* NaTi₂BiO₆ (R3): DFT (r2SCAN) a-axis lattice constant 5.462 Å, length of lattice vector c 13.64 Å, density 5.988 g cm⁻³, average nearest-neighbor distance 1.964 Å [experiment: Na0.5Bi0.5TiO3 (alloy, rhombohedral perovskite, R3c): density = 6.01 g/cm³ (ceramic, X-ray density, powder XRD Rietveld)]
* Hf2GaN (P63/mmc): DFT (r2SCAN) a-axis lattice constant 3.205 Å, length of lattice vector c 13.83 Å, density 11.90 g cm⁻³, average nearest-neighbor distance 2.398 Å, smallest first-neighbour distance of hafnium 2.240 Å, first-shell Hf bond distance (max.) 2.240 Å
* In₃Ga₂As₄Sb (R3m), under 3 GPa: DFT (r2SCAN) a-axis lattice constant 4.190 Å, length of lattice vector c 51.72 Å, density 5.735 g cm⁻³, average nearest-neighbor distance 2.520 Å, smallest first-neighbour distance of indium 2.583 Å, first-shell In bond distance (max.) 2.776 Å
* In₄GeSb₂Te (I4̄2m): DFT (r2SCAN) a-axis lattice constant 6.479 Å, length of lattice vector c 12.97 Å, density 5.510 g cm⁻³, average nearest-neighbor distance 2.719 Å